Computed values

With r2SCAN, we obtain for monoclinic francium gold copper selenide FrAu<sub>2</sub>CuSe<sub>2</sub> [C2/m] a mean distance from the Se site to its 3 nearest neighbours of 2.402 Å.